DFT results

Formula & Case & Theory & Remark & Result \\
\hline
interstitial H in amorphous In-Al-Zn-O with an In:Al:Zn atomic ratio of 3:1:2 & site-averaged value & HSE06 hybrid DFT & a learned potential made the glass; not checked against measurements; leaves out levels buried in the valence band, so may be too shallow; some of its traps are shallow in r2SCAN, and may ionise in a larger cell & occupied Kohn-Sham defect eigenvalue with respect to the CBM at charge -1, OH group beside two trapped electrons -0.72 eV \\
V_O in a-In-Ge-O (In:Ge = 5:1) & site-averaged (6 sites), O site coordinated by 2 In + 1 Ge & HSE06 hybrid DFT & a learned potential made the glass; probably too shallow; leaves out levels buried in the valence band; some of its traps are shallow in r2SCAN, and may ionise in a larger cell & filled Kohn-Sham defect level relative to the conduction band minimum, charge 0 -1.43 eV \\
V_O containing one H in amorphous Ga_1Sn_2Zn_4O_x & site-averaged value & DD-PBE0 & a learned potential made the glass; not checked against measurements; leaves out levels buried in the valence band, so may be too shallow; some of its traps are shallow in r2SCAN, and may ionise in a larger cell & filled Kohn-Sham defect level relative to the conduction band minimum, charge -1 -2.00 eV \\
interstitial H in amorphous In-Ga-Sn-O with an In:Ga:Sn atomic ratio of 1:1:1 & site-averaged value & HSE06 (relaxed in HSE06) & a learned potential made the glass; not checked against measurements; leaves out levels buried in the valence band, so may be too shallow; some of its traps are shallow in r2SCAN, and may ionise in a larger cell & occupied Kohn-Sham defect eigenvalue with respect to the CBM at charge -1, OH group beside two trapped electrons -1.04 eV \\
an O vacancy holding one H in amorphous In-La oxide (In:La = 5:1) & mean over sites & HSE06 hybrid DFT & a learned potential made the glass; not checked against measurements; leaves out levels buried in the valence band, so may be too shallow; some of its traps are shallow in r2SCAN, and may ionise in a larger cell & filled Kohn-Sham defect level relative to the conduction band minimum, charge -1 -0.90 eV \\
an O vacancy in amorphous In-Mg oxide (In:Mg = 5:1) & mean over 5 sites with 4 In around the O site & HSE06 hybrid DFT & a learned potential made the glass; probably too shallow; leaves out levels buried in the valence band; some of its traps are shallow in r2SCAN, and may ionise in a larger cell & filled Kohn-Sham defect level relative to the conduction band minimum, charge 0 -0.57 eV \\
V_O in a-In-Sc-O (In:Sc = 5:1) & site-averaged (5 sites), O site coordinated by 3 In + 1 Sc & HSE06 hybrid DFT & a learned potential made the glass; probably too shallow; leaves out levels buried in the valence band & filled Kohn-Sham defect level relative to the conduction band minimum, charge 0 -1.09 eV \\
oxygen vacancy in 1:2:4 amorphous Al-Sn-Zn oxide (Al:Sn:Zn cation ratio) & site-averaged value & HSE06 (relaxed in HSE06) & a learned potential made the glass; probably too shallow; leaves out levels buried in the valence band, so may be too shallow & filled Kohn-Sham defect level relative to the conduction band minimum, charge 0 -1.54 eV \\
an O vacancy holding one H in amorphous In-Ga-Mg oxide (In:Ga:Mg = 1:1:1) & mean over sites & HSE06 hybrid DFT & a learned potential made the glass; not checked against measurements; leaves out levels buried in the valence band, so may be too shallow; some of its traps are shallow in r2SCAN, and may ionise in a larger cell & filled Kohn-Sham defect level relative to the conduction band minimum, charge -1 -1.14 eV \\